{"compound": "reaction HCl + HfF₃(NH₂) → NH₃ + HfF₃Cl in aqueous solution", "system": "pure water as a continuum only, non-dissociated solutes at 1 mol/L", "method": "ωB97M-V/C-PCM//B3LYP-D4", "remark": "checked against only a few measurements", "Gibbs energy of reaction at 25 °C [kJ/mol]": -82.4}
{"compound": "the aqueous reaction H3PO4 + Cd(OH)(SeH)(H2O)2 → P(O)(OH)2(OCd(OH)(H2O)2) + SeH2", "system": "undissociated molecules at 1 mol/L in pure water, no explicit solvent", "method": "DLPNO-CCSD(T)/CBS//B3LYP-D4 plus ωB97M-V/SMD solvation", "remark": "checked against only a few measurements", "Gibbs energy of reaction at 25 °C [kJ/mol]": 11.8}
{"compound": "reaction HF + SiH₂(OH)(SiH₃) → SiHF(OH)(SiH₃) + H₂ in aqueous solution", "system": "pure water as a continuum only, non-dissociated solutes at 1 mol/L", "method": "LC-ωPBE-D3(BJ)/SMD//B3LYP-D4", "remark": "checked against only a few measurements; the continuum hydrates HF too weakly", "Gibbs energy of reaction at 25 °C [kJ/mol]": -107.6}
{"compound": "reaction SiF₃(SiH₂PH₂) + H₂O → SiF₃(OH) + SiH₃(PH₂) in aqueous solution", "system": "pure water as a continuum only, non-dissociated solutes at 1 mol/L", "method": "ωB97M-V/SMD//B3LYP-D4", "remark": "checked against only a few measurements", "Gibbs energy of reaction at 25 °C [kJ/mol]": -118.3, "electronic energy of reaction [kJ/mol]": -99.5}
{"compound": "the aqueous reaction Si(OH)2(NH2)(OSiH3) + H2O2 → Si(OH)2(NH2)(OOH) + SiH3(OH)", "system": "undissociated molecules at 1 mol/L in pure water, no explicit solvent", "method": "DLPNO-CCSD(T)/CBS//B3LYP-D4 plus ωB97M-V/SMD solvation", "remark": "checked against only a few measurements", "Gibbs energy of reaction at 25 °C [kJ/mol]": 27.1}
{"compound": "H₃PO₄ + SnF₃(OSi(OH)₃) → SnF₃(OP(O)(OH)₂) + Si(OH)₄ (aqueous phase)", "system": "pure water as a continuum only, non-dissociated solutes at 1 mol/L", "method": "DLPNO-CCSD(T)/CBS//B3LYP-D4 plus ωB97M-V/SMD solvation", "remark": "checked against only a few measurements", "Gibbs energy of reaction at 25 °C [kJ/mol]": 5.9}
{"compound": "the aqueous reaction S(O)2(OH)(OOH) + GeH(GeH3)3 → H2SO4 + Ge(OH)(GeH3)3", "system": "undissociated molecules at 1 mol/L in pure water, no explicit solvent", "method": "LC-ωPBE-D3(BJ)/SMD//B3LYP-D4", "remark": "checked against only a few measurements", "Gibbs energy of reaction at 25 °C [kJ/mol]": -373.9}